Formula & Symmetry & Method & Result \\
\hline
YCuPb & P63mc & DFT (r2SCAN) & interband ε2 (0.5 eV) 2.3; interband ε2 (0.75 eV) 5.3; interband ε2 (1 eV) 22; interband ε2 (1.25 eV) 17; interband ε2 (1.5 eV) 17; interband ε2 (2 eV) 36 \\
Ba3InRuIrO9 & P63mc & DFT (r2SCAN) & quadrupole coupling size (Ru) 27.0 MHz; highest NQR line (Ru) 8.07 MHz \\
Ti5FeCo4 & P4/mmm & DFT (r2SCAN) & formation energy -0.37 eV/atom \\
C10H13NO4 & P-1 & r2SCAN+rVV10 & electrons per atom (filled shells, N 2p) 3.8; band centre from the valence band top (filled shells, N 2p) -5.09 eV \\
MgPd6Sb2 & P-62m & DFT (r2SCAN) & mean Bader charge (Mg) 1.58 e; mean Bader charge (Pd) -0.44 e; mean Bader charge (Sb) 0.52 e \\
ZrTc2 & P63/mmc & DFT (r2SCAN) & absorption of a small sphere in water (400 to 700 nm) 9.5 μm²/μm³; absorption of a small sphere in water (700 to 1350 nm) 2.7 μm²/μm³ \\
LaRhIn2 & Cmcm & DFT (r2SCAN) & unscreened plasma energy of free electrons 3.76 eV; least unscreened plasma energy over polarisations 3.66 eV; lowest plasmon 12.55 eV; sunlight absorbed by an opaque piece 47 %; daylight through a 10 nm film 21 %; width of hyperbolic range 0.00 eV \\
La3MnGa3Ge2 & P-62m & DFT (r2SCAN) & volume 22.7 Å³/atom \\
FrAuPuSe3 & Cmcm & r2SCAN+rVV10 & calculated band gap 0.18 eV \\
La2Pd2Si3 & Cmcm & DFT (r2SCAN) & field gradient Vzz (Pd) -2.72 ×10²¹ V/m²; field gradient's asymmetry (Pd) 0.77; quadrupole coupling size (Pd) 43.5 MHz; highest NQR line (Pd) 11.9 MHz \\
Nb12ZnIn3 & Pmmm & DFT (r2SCAN) & unscreened plasma energy of free electrons 3.18 eV; least unscreened plasma energy over polarisations 2.98 eV; lowest plasmon 18.71 eV; plasmonic quality −ε1/ε2 at 633 nm 0.21; sunlight absorbed by an opaque piece 36 %; daylight through a 10 nm film 19 % \\
Ta11Nb & Cmmm & DFT (r2SCAN) & interband ε2 (0.5 eV) 16; interband ε2 (0.75 eV) 6.9; interband ε2 (1 eV) 6.4; interband ε2 (1.25 eV) 7.4; interband ε2 (1.5 eV) 7.2; interband ε2 (2 eV) 5.9 \\
Pd7InAs2 & I4/mmm & DFT (r2SCAN) & states at the Fermi level 0.38 per eV per atom \\
NdNiSb2 & P4/nmm & DFT (r2SCAN) & electrons per atom (filled shells, Sb 5p) 3.5; band centre from the Fermi level (filled shells, Sb 5p) -3.15 eV \\
Ti8In4CN3 & P-3m1 & DFT (r2SCAN) & bulk modulus 144 GPa \\
La3BiTe3 & R-3 & r2SCAN+rVV10 & shear modulus 21.2 GPa; Young's modulus 54.7 GPa; Poisson ratio 0.29; density 6.54 g/cm³; hydrostatic bulk modulus 43.7 GPa; universal anisotropy index 0.10 \\
CoTaTe5 & Cmcm & r2SCAN+rVV10 & electrons per atom (filled shells, Co 3d) 8.0; band centre from the Fermi level (filled shells, Co 3d) -1.46 eV; electrons per atom (filled shells, Ta 5d) 4.1; band centre from the Fermi level (filled shells, Ta 5d) -2.67 eV; electrons per atom (filled shells, Te 5s) 1.9; band centre from the Fermi level (filled shells, Te 5s) -11.31 eV \\
BaC2O4·H2O & C2/m & GW (G₀W₀@r2SCAN) & calculated least direct gap 6.91 eV; quasiparticle weight at valence top 0.81; quasiparticle weight at conduction bottom 0.83; calculated band gap with spin-orbit coupling 6.71 eV; calculated least direct gap with spin-orbit coupling 6.91 eV \\
LiBa2Si3 & Fddd & DFT (r2SCAN) & mean electron effective mass 0.70 m_e \\
Mg6Sn3Bi & Cmc21 & DFT (r2SCAN) & states at the Fermi level per eV per atom of its element (Sn 5s) 0.020; states at the Fermi level per eV per atom of its element (Sn 5p) 0.65; states at the Fermi level per eV per atom of its element (Bi 6s) 0.010; states at the Fermi level per eV per atom of its element (Bi 6p) 0.83 \\
Cs2ZnI4 & Pnma & hybrid DFT (HSE06) & calculated least direct gap 4.37 eV; calculated band gap with spin-orbit coupling 4.10 eV; calculated least direct gap with spin-orbit coupling 4.10 eV \\
Zr4GaSnN2 & P-6m2 & DFT (r2SCAN) & electrons per atom (filled shells, Sn 5s) 1.4; band centre from the Fermi level (filled shells, Sn 5s) -7.99 eV; electrons per atom (filled shells, Sn 5p) 2.7; band centre from the Fermi level (filled shells, Sn 5p) -3.50 eV; electrons per atom (filled shells, N 2p) 4.0; band centre from the Fermi level (filled shells, N 2p) -5.45 eV \\
La2IrPdAg & P4/nmm & DFT (r2SCAN) & mean Bader charge (La) 1.44 e; mean Bader charge (Ir) -1.64 e; mean Bader charge (Pd) -1.05 e; mean Bader charge (Ag) -0.20 e \\
Sr7CaPt2O12 & R32 & DFT (r2SCAN) & mean electron effective mass 3.80 m_e \\